LAK on r2SCAN geometries gives an O atom (bonded to 2 Ga and 2 Zn at 1.90 to 2.11 Å) in amorphous GaZnO_x (Ga/Zn = 1/1) (defect-free, quenched sample 2) (remark: such values missed their lab check; a learned potential made the glass) a ¹⁷O quadrupole coupling C_Q (eQV_zz/h) of 1.77 MHz.

HISS gives interstitial C near the interface of SiO2 on the polar faces of 4H-SiC (2.4 Å into the 4H-SiC from interface 2, the C face, (000-1), of 4H-SiC against SiO2, bonded to 2 C at charge +2, bonded to 2 C + 2 Si at charge -2) (remark: one site in one model; the same calculation in HSE06 missed its lab check) a U_eff (q = +1) of 0.32 eV, a U_eff (q = 0) of 1.54 eV and a U_eff (q = -1) of 0.51 eV.

ωB97M-V/SMD//B3LYP-D4 gives the aqueous cleavage of the Si-Cl bond of Si(OSiH3)(OH)2-Cl (a cluster model of SiO2 with leftover Cl) by acid hydrolysis with H3O⁺ (3 further explicit waters, etchant at 1 mol/L, associative path) (remark: this method missed its lab check; probably too high, as the hydronium must stay beside the bond) a free energy of the pre-reaction complex with respect to the isolated reactants at 25 °C of 32.2 kJ mol⁻¹, a ΔG of TS1 for Si-O bond formation at 25 °C with respect to the separate reactants of 59.6 kJ mol⁻¹, a ΔG$_{IM}$ relative to the sum of the isolated reactants (adduct intermediate, T = 25 °C) of 57.2 kJ mol⁻¹, a Gibbs free energy ΔG at 25 °C of the second transition state, in which the Si–Cl bond breaks and H is transferred, referenced to infinitely separated reactants of 61.2 kJ mol⁻¹ and a G(product complex) − G(separated reactants) at 25 °C of 32.5 kJ mol⁻¹.

LAK on r2SCAN geometries gives the monoclinic β polymorph of Ga$_{2}$O$_{3}$ (C2/m) with Ga-site Ta doping (site fraction 8.33%, dopant density 3.2×10²¹/cm³) (periodic array of neutral dopants, site beside 6 O, at the undoped r2SCAN lattice, no spin-orbit coupling) (remark: the same calculation in HSE06 missed its lab check; dopant states pin the Fermi level, so the carrier count is an estimate) an absorption-edge blueshift of the pristine host in the rigid-band approximation (RBA) at equivalent electron doping of 1.498 eV, an optical mass m$_{opt}$ of the unperturbed host bands filled to the same electron concentration of 0.513 m_0 and an unscreened intraband plasma energy ħω_p of the dopant-free host with the Fermi level rigidly shifted to the same electron density of 2.30 eV.

transition-state theory on optB88-vdW//r2SCAN+rVV10 predicts that the reaction O-H* + Si(nPr)(OMe)3 → O-Si(nPr)(OMe)2* + MeOH (Si(nPr)(OMe)3 = trimethoxy(propyl)silane) on amorphous Ta2O5 with 4.7 OH per nm² (1.27 nm² cell, gas at 10 Pa) (remark: not checked against measurements; one patch of a glass that a learned potential made; other bonds change too; the slab has a lower form) has an E$_{a}$ for desorption of the gaseous product (Arrhenius, 250 °C) of 0.72 eV and a base-10 logarithm of the product desorption rate constant in s⁻¹ at 250 °C of 9.3.

r2SCAN ΔSCF on r2SCAN+rVV10 geometries predicts that a Ru atom (in C5H5Ru; bonded to 5 C, and to 3 O of the surface) of the adsorbed product of the step O-H* + RuCp2 → O-Ru(C5H5)* + CpH on hydroxylated α-Al2O3(0001), with 15.3 bridging OH per nm² (coverage 0.73 per nm²) (remark: not checked against measurements; the product may have lower forms; less sure for a transition metal in a compound) has a core-level Ru 3d5/2 binding-energy shift (relative to Ru bonded to 10 C in gaseous RuCp2) of -1.30 eV, an initial-state part of the Ru 3d5/2 shift (relative to Ru bonded to 10 C in gaseous RuCp2) of -0.77 eV and a final-state (screening) part of the Ru 3d5/2 shift (relative to Ru bonded to 10 C in gaseous RuCp2) of -0.53 eV.

RPBE//rev-vdW-DF2 predicts that the reaction TiCpN* + H* → TiN* + CpH* on N/Ti-terminated TiN(100) (remark: only an estimate, as no saddle converged) has an activation barrier with respect to the separately adsorbed reactants of 2.04 eV.

r²SCAN predicts that a Zn atom (bonded to 4 O; 2.66 Å from the defect) at interstitial H (charge -1; as a hydroxyl; nearest metals Zn at 2.2 Å, Ga at 2.3 Å, Zn at 2.5 Å, Zn at 2.6 Å and Zn at 2.7 Å) in amorphous GaZnO_x (Ga/Zn = 1/5) (remark: such values missed their lab check; a learned potential made the glass; metals trap two of the electrons, and in HSE06 such forms are almost never as stable as charge +1; includes a lasting rearrangement of the glass) has a ⁶⁷Zn quadrupole coupling C_Q (eQV_zz/h) of -23.0 MHz and an asymmetry η$_{Q}$ of the quadrupole coupling tensor of 0.60.

HISS gives a vacancy on the oxygen sublattice in hexagonal lanthana (on the O site with 6 La neighbours at a mean 2.73 Å, net spin 0 μB at charge 0 and 1 μB at charge -1) (remark: one charge is never the lowest (negative U)) a mass-weighted lattice relaxation ΔQ between the 0 and -1 charge states of 2.68 amu^½ Å and a maximum displacement of any atom between the q = 0 and q = -1 geometries of 0.10 Å.

PBE0-D3(BJ)/SMD//B3LYP-D4 with no outer waters predicts that the aqueous conversion of [TiCl(H2O)5]³⁺ (octahedral, singlet) to [TiCl(H2O)6]³⁺ (pentagonal bipyramidal, singlet) (balanced by liquid water) (remark: not checked against measurements) has a ΔG°(25 °C) of 5.9 kJ mol⁻¹.

r²SCAN predicts that an In atom (bonded to 6 O; to 5 O without the defect; 2.95 Å from the defect) at interstitial H (charge -1; as a hydroxyl; nearest metals In at 2.7 Å, In at 2.9 Å, In at 2.9 Å, In at 3.0 Å and In at 3.2 Å) in In$_{2}$O$_{3}$ with an amorphous structure (remark: such values missed their lab check, which had only other elements; a learned potential made the glass; the structure isn't a minimum in HSE06; it may ionize in a larger cell; metals trap two of the electrons, and in HSE06 such forms are almost never as stable as charge +1; includes a lasting rearrangement of the glass) has a C_Q(¹¹⁵In) of -126 MHz and an asymmetry η$_{Q}$ of the quadrupole coupling tensor of 0.49.

RPBE//r2SCAN+rVV10 gives the reaction O-H* + Hf(NMe2)4 → O-Hf(NMe2)3* + HNMe2 (first ligand exchange) on amorphous HfO2 with 6.7 OH per nm² (1.19 nm² cell) (remark: not checked against measurements; one patch of a glass that a learned potential made) an adsorption energy prior to reaction, negative for binding of -0.07 eV, an E$_{rxn}$ (separated products vs. separated reactants) of -0.54 eV, a reaction energy from separated reactants to separated products, best site found of -0.36 eV, a product-complex energy relative to the separated reactants (products adsorbed, not yet desorbed) of -0.39 eV and an E$_{des}$ (product) of -0.15 eV.

RPBE//r2SCAN+rVV10 gives the etch step (*O)3Si(OH) + HF(g) + HF(g) → (*O)3SiF + HF(g) + H2O(g) (HF replacing OH, with a second HF as the proton's relay) on α-cristobalite SiO2(101) with 4.9 single silanols per nm² (1.63 nm² cell) (remark: r2SCAN+rVV10 missed its lab check on barriers) an activation barrier relative to the adsorbed state of 1.09 eV, a relative energy of the transition state, with the separated reactants as zero of 0.41 eV, a barrier for the reverse step, starting from the adsorbed products of 1.56 eV and a maximum energy climb along the path through desorption, from any state to a later one of 1.09 eV.

GGA-PBEsol gives Li$_{7}$Ge$_{2}$ (lithium germanide) [Cmmm] (r2SCAN structure, axes c < a < b) a ballistic conductance per unit area across the (001) plane of 0.228 ×10¹⁵ S/m², a ballistic conductance per unit area across the (100) plane of 0.132 ×10¹⁵ S/m², a ballistic conductance per unit area across the (010) plane of 0.0708 ×10¹⁵ S/m², a ballistic conductance per unit area across the (110) plane of 0.117 ×10¹⁵ S/m², a ballistic conductance per unit area across the (101) plane of 0.218 ×10¹⁵ S/m² and a ballistic conductance per unit area across the (011) plane of 0.221 ×10¹⁵ S/m².

binary-encounter-Bethe (BEB) theory on Hartree-Fock orbitals with an ωB97M-V threshold predicts that gaseous SiH2(NHtBu) (name: (tert-butylamido)dihydridosilicon) (remark: not checked against measurements) has a peak total electron-impact ionisation cross-section of 16.7 Å² and an electron impact energy at maximum σ$_{ion}$ of 72 eV.

HSE06 on r2SCAN geometries gives an O atom (bonded to 3 Ga; 3.61 Å from the defect) at an O vacancy holding one H (charge -1; as H on metal; the missing O was bonded to 3 Ga; nearest metals Ga at 1.1 Å, Ga at 1.6 Å, Ga at 2.5 Å, Ga at 3.1 Å and Ga at 3.4 Å) in Ga$_{2}$O$_{3}$ with an amorphous structure (remark: such values missed their lab check; a learned potential made the glass; metals trap two of the electrons, and in HSE06 such forms are almost never as stable as charge +1) a ¹⁷O quadrupole coupling C_Q (eQV_zz/h) of 5.22 MHz.